Crystal	System	Theory	Remark	Result
the reaction acac* → CH3CCHC(CH3)O* + O* on Co/Si-terminated CoSi(100)	acac: acetylacetonate	harmonic transition-state theory on RPBE//rev-vdW-DF2	the barrier may be too low, as DFT didn't follow the whole path	lg(k<sub>fwd</sub>/s⁻¹) at 200 °C 1.1; lg(k<sub>fwd</sub>/s⁻¹) at 300 °C 3.0; lg(k<sub>fwd</sub>/s⁻¹) at 400 °C 4.4; log10 of the reverse rate constant in s⁻¹ at 300 °C, per site at unit coverages 5.6
ALD surface step Ni(CH<sub>3</sub>CH(CH<sub>2</sub>)NC(CH<sub>3</sub>)NCH(CH<sub>3</sub>)CH<sub>3</sub>)* → Ni* + CH<sub>3</sub>CH(CH<sub>2</sub>)NC(CH<sub>3</sub>)NCH(CH<sub>3</sub>)CH<sub>3</sub>* on the Al/Ni-terminated NiAl(110) slab	-	harmonic transition-state theory on optB88-vdW//rev-vdW-DF2	the same calculation in rev-vdW-DF2 missed its lab check on barriers; the saddle has no imaginary mode on a rigid slab	lg(k<sub>fwd</sub>/s⁻¹) at 200 °C 7.9; lg(k<sub>fwd</sub>/s⁻¹) at 300 °C 8.7; lg(k<sub>fwd</sub>/s⁻¹) at 400 °C 9.2; log10 of the reverse rate constant in s⁻¹ at 300 °C, per site at unit coverages 10.0
C<sub>2</sub>H<sub>5</sub>(ads) → C<sub>2</sub>H<sub>4</sub>(ads) + H(ads) on Al-terminated RuAl(100)	-	harmonic transition-state theory on r²SCAN+rVV10//rev-vdW-DF2	the same calculation in rev-vdW-DF2 missed its lab check on barriers	lg(k<sub>fwd</sub>/s⁻¹) at 200 °C 0.0; lg(k<sub>fwd</sub>/s⁻¹) at 300 °C 2.3; lg(k<sub>fwd</sub>/s⁻¹) at 400 °C 3.9; log10 of the reverse rate constant in s⁻¹ at 300 °C, per site at unit coverages 8.3
HCO_ad → CO_ad + H_ad on Al-terminated γ-TiAl (110)	-	harmonic transition-state theory on RPBE//rev-vdW-DF2	-	lg(k<sub>fwd</sub>/s⁻¹) at 200 °C 10.6; lg(k<sub>fwd</sub>/s⁻¹) at 300 °C 11.1; lg(k<sub>fwd</sub>/s⁻¹) at 400 °C 11.5; log10 of the reverse rate constant in s⁻¹ at 300 °C, per site at unit coverages 7.5
the reaction MoOCl4* + SiH3* → MoOCl3* + SiH3Cl* on Si-terminated Mo5Si3(110)	-	harmonic transition-state theory on r²SCAN+rVV10//rev-vdW-DF2	the same calculation in rev-vdW-DF2 missed its lab check on barriers; further bonds break past the saddle	log10 k<sub>fwd</sub> (s⁻¹ per site, unit coverages) at 200 °C -4.6; log10 k<sub>fwd</sub> (s⁻¹ per site, unit coverages) at 300 °C -1.4; log10 k<sub>fwd</sub> (s⁻¹ per site, unit coverages) at 400 °C 0.8
TaF<sub>5</sub>(ads) → TaF<sub>4</sub>(ads) + F(ads) on Al-terminated Al<sub>3</sub>Ta(110)	-	harmonic transition-state theory on r²SCAN+rVV10//rev-vdW-DF2	the same calculation in rev-vdW-DF2 missed its lab check on barriers	lg(k<sub>fwd</sub>/s⁻¹) at 200 °C 11.4; lg(k<sub>fwd</sub>/s⁻¹) at 300 °C 11.7; lg(k<sub>fwd</sub>/s⁻¹) at 400 °C 11.9; log10 of the reverse rate constant in s⁻¹ at 300 °C, per site at unit coverages 10.7; log10 of the reactive sticking probability at 300 °C 0.0
the reaction MoCl3* → MoCl2* + Cl* on Si-terminated tetragonal MoSi2(112)	-	harmonic transition-state theory on optB88-vdW//rev-vdW-DF2	the same calculation in rev-vdW-DF2 missed its lab check on barriers	lg(k<sub>fwd</sub>/s⁻¹) at 200 °C 10.1; lg(k<sub>fwd</sub>/s⁻¹) at 300 °C 10.5; lg(k<sub>fwd</sub>/s⁻¹) at 400 °C 10.8; log10 of the reverse rate constant in s⁻¹ at 300 °C, per site at unit coverages 6.5
reaction MoCp2* → Mo(Cp)* + (Cp)* on Si-terminated Mo3Si(110)	-	harmonic transition-state theory on optB88-vdW//rev-vdW-DF2	the same calculation in rev-vdW-DF2 missed its lab check on barriers	lg(k<sub>fwd</sub>/s⁻¹) at 200 °C 12.0; lg(k<sub>fwd</sub>/s⁻¹) at 300 °C 12.2; lg(k<sub>fwd</sub>/s⁻¹) at 400 °C 12.4; log10 of the reverse rate constant in s⁻¹ at 300 °C, per site at unit coverages 1.4